{"compound": "CuLa2Ba2O3N2", "space_group": "Immm", "method": "r²SCAN", "heat of formation [eV atom⁻¹]": -1.98}
{"compound": "Re4MoTa2Hf", "space_group": "I4/mmm", "method": "r²SCAN", "heat of formation [eV atom⁻¹]": -0.36}